First-principles data

Crystal, System, Method, Remark, Result
GaN(0001) with H2O on one quarter of the topmost Ga atoms and OH on all the others, "band of the O-H stretch of weakly hydrogen-bonded OH bonded to Ga (the higher in wavenumber of 2 such; one mode per cell), 1.0 nm² supercell", r²SCAN+rVV10, not checked against measurements; the slab has an unscreened polarization field, IR band intensity per simulation cell (electric field along the surface normal) 5.9 km/mol
"O/Mo(110) (2×1), 0.5 ML in threefold hollow sites", "band of the rock of CH3 bonded to N (the 2nd highest in wavenumber of 4 such; one mode per cell) at the reacting site after the step SiMe3(NMe2) → SiMe3* + NMe2*, 1.1 nm² supercell", rev-vdW-DF2, not checked against measurements; the product may have lower forms, IR band intensity per simulation cell (electric field along the surface normal) 0.4 km/mol
α-cristobalite SiO2(101) surface with 4.9 single silanol groups per nm², "band of the antisymmetric Si-O stretch of O bonded to two Si (one mode per cell) at the reacting site before the step O-SiMe3* + WF6 → O-WF5* + SiMe3F (earlier: SiMe3(NMe2) binds at O-H and loses NMe2 as HNMe2), 1.6 nm² supercell", PBEsol, not checked against measurements, IR band intensity per simulation cell (electric field along the surface normal) 380 km/mol
clean silicon (100) surface with p(2×2) dimer buckling, "band of the twist of CH2 bonded to C and N (mixed with the wag of CH2 bonded to C and N; 4 modes per cell) at the reacting site after the step Hf(NEtMe)4 → Hf(NEtMe)3* + NEtMe*, 1.2 nm² supercell", r²SCAN+rVV10, not checked against measurements; the product may have lower forms, IR band intensity per simulation cell (electric field along the surface normal) 1.4 km/mol
β-Si3N4(0001) with NH2 and NH coverages of 6.0 and 6.0 nm⁻², "band of the Si-N stretch of NH2 bonded to Si (mixed with the motion of the slab's own bonds; 5 modes per cell) at the reacting site before the step Ru(dmbd)(CO)3 → Ru(dmbd)(CO)2* + CO (dmbd = 2,3-dimethylbutadiene), 1.5 nm² supercell", PBEsol, "not checked against measurements; rough, from few k-points", "infrared intensity per cell, sum of the two in-plane polarizations 370 km/mol"
W(110) with no preadsorbed species, "band of the umbrella of CH3 bonded to C (one mode per cell) at the reacting site after the step EtSH → SEt* + H* (EtSH dissociates at a bond to H), 1.1 nm² supercell", r²SCAN+rVV10, not checked against measurements; the product may have lower forms, IR band intensity per simulation cell (electric field along the surface normal) 0.0 km/mol
a-InGaZnO4 (6.9 OH/nm²), "band of the Mo-O stretch of O bonded to Ga and Mo (the higher in wavenumber of 2 such; one mode per cell) at the reacting site after the step O-MoO2Cl* + H2O → O-MoO2(OH)* + HCl (earlier: MoO2Cl2 binds at O-H and loses Cl as HCl), 1.2 nm² supercell", rev-vdW-DF2, "not checked against measurements; one small patch, and a learned potential made the glass; the product may have lower forms", IR band intensity per simulation cell (electric field along the surface normal) 81 km/mol
Cu(111) with no preadsorbed species, "band of the symmetric Cu-O stretch of O bonded to three Cu (mixed with the antisymmetric Ru-O stretch of O bonded to three Cu and Ru; one mode per cell) at the reacting site after the step RuO4 → RuO3* + O*, 0.9 nm² supercell", PBEsol, not checked against measurements; the product may have lower forms, IR band intensity per simulation cell (electric field along the surface normal) 3.0 km/mol
"amine-functionalized monoclinic HfO2(001) (3.8 bridging NH2 per nm², 3.8 bridging OH per nm²)", "band of the wag of NH2 bonded to two Hf (mixed with the twist of NH2 bonded to two Hf; 2 modes per cell) at the reacting site before the step N-H* + MoO2Cl2 → N-MoO2Cl* + HCl, 1.1 nm² supercell", PBEsol, "not checked against measurements; rough, from few k-points", "infrared intensity per cell, sum of the two in-plane polarizations 550 km/mol"
bare α-Al2O3(0001), "band of the symmetric Si-C stretch of CH3 bonded to Si (mixed with the Al-O stretch of O bonded to three Al and Si; one mode per cell) at the reacting site after the step SiMe3(NMe2) → SiMe3* + NMe2*, 1.4 nm² cell", r²SCAN+rVV10, "not checked against measurements; other bonds also changed, which the equation doesn't show; the product may have lower forms", IR band intensity per simulation cell (electric field along the surface normal) 5.1 km/mol
bare GaAs(110) surface with no adsorbates, "band of the symmetric C-H stretch of CH3 bonded to Si (3 modes per cell) at the reacting site after the step SiMe3(NMe2) → SiMe3* + NMe2*, 1.4 nm² supercell", r²SCAN+rVV10, not checked against measurements; the product may have lower forms, IR band intensity per simulation cell (electric field along the surface normal) 3.4 km/mol
Rh(111) with no preadsorbed species, "band of the antisymmetric Rh-N stretch of N bonded to two C and two Rh (mixed with the skeletal bend at N bonded to two C and two Rh; one mode per cell) at the reacting site before the step NMe2* + H* → HNMe2 (earlier: HNMe2 dissociates at a bond to H), 1.0 nm² supercell", r²SCAN+rVV10, not checked against measurements, IR band intensity per simulation cell (electric field along the surface normal) 0.0 km/mol